Computed values

Task: estimate the r2SCAN+rVV10 result for intermetallic Y₄Ni₄Ga (C2/m).
Answer: volume 19.0 Å³/atom

Task: estimate the HSE06 result for tantalum oxide (TaO₂) (P2₁/c) (remark: doubtful: it includes the strain energy of another functional's geometry).
Answer: formation energy -2.70 eV/atom